{"compound": "wurtzite gallium(III) nitride", "space_group": "P6₃mc, hexagonal", "system": "Ca-In pair (Ca(Ga)–In(Ga)), charge 0, spin 1/2, about C1 symmetry, nucleus: Ga with 4 N at 1.92 to 1.98 Å, 1.98 Å from the atom with the most spin", "method": "r2SCAN on HSE06 geometries", "remark": "the isotropic part lacks core polarization; in a test radical the isotropic part was over 25% off the all-electron value", "A_iso(⁶⁹Ga) [MHz]": -82.2, "⁶⁹Ga anisotropic hyperfine parameter b (A∥ = a + 2b) [MHz]": -2.20}
{"compound": "zinc-blende GaAs", "space_group": "F-43m", "system": "N on As's site next to Si on Ga's site, charge 0, spin 1/2, about Cs symmetry, nucleus: Ga with 1 N at 2.14 Å and 3 As at 2.49 to 2.52 Å, 3.3 Å from the atom with the most spin", "method": "PBEsol on HSE06 geometries", "remark": "this charge is never the stable one; probably depends on the cell's size; rough, as it's sensitive to the k-mesh; the isotropic part lacks core polarization", "A_iso(⁶⁹Ga) [MHz]": 57.8, "⁶⁹Ga anisotropic hyperfine parameter b (A∥ = a + 2b) [MHz]": 3.99}
{"compound": "beta-Ga2O3", "space_group": "C2/m", "system": "Se on O's site, charge +1, spin 1/2, on the O site with 3 Ga at a mean 1.91 Å, about C1 symmetry, nucleus: Ga with 3 O at 1.81 to 1.83 Å and 1 Se at 2.32 Å, 2.32 Å from the atom with the most spin", "method": "HSE06", "remark": "this charge is never the stable one; the isotropic part lacks core polarization", "A_iso(⁶⁹Ga) [MHz]": -41.1, "⁶⁹Ga anisotropic hyperfine parameter b (A∥ = a + 2b) [MHz]": -1.40}